Simulation summary

## Hf8Ti2FeGe7 (hafnium titanium iron germanide) (P-31m)
GGA-PBE results
magnetic moment: 0.1 μB per atom

## MgZnV2F10 (magnesium zinc vanadium fluoride) (C2)
PBE0 results
magnetic moment: 0.3 μB per atom

## TiV2NbO8 (titanium vanadium niobium oxide) (Cmmm), (001) biaxial strain, ε_∥ = -1.5%, ε_⊥ = 0
GGA-PBEsol results
magnetic moment: 0.2 μB per atom

## V2SSe3 (P3m1)
PBE+D3(BJ) results
magnetic moment: 0.3 μB per atom

## L21 Co2CrSi
WC results
magnetic moment: 1.0 μB per atom

## MnGa2S4, sheet
GGA-PBE results
magnetic moment: 0.6 μB per atom

## CrN (chromium nitride) (I4/mmm), under +2.25% shear between [110] and [001]
r²SCAN results
magnetic moment: 0.0 μB per atom

## LiCaVF6 (P-31c), on the lattice of LiCaInF6
LDA+U results
magnetic moment: 0.2 μB per atom

## face-centered cubic Co
GGA-PBEsol results
magnetic moment: 1.6 μB per atom
lab value: saturation moment per atom = 1.7 μB (fcc, bulk phase value)

## LaFeGa2O6 (lanthanum iron gallium oxide) (I-42m)
PBE+U results
magnetic moment: 0.5 μB per atom

## FeBi2Se4 (iron bismuth selenide), nanosheet
LDA results
magnetic moment: 0.6 μB per atom

## GdYbAl2O6 (gadolinium ytterbium aluminum oxide) (P-3m1), P = 10 GPa
r2SCAN+rVV10 results
remark: 4f moments left out
magnetic moment: 0.7 μB per atom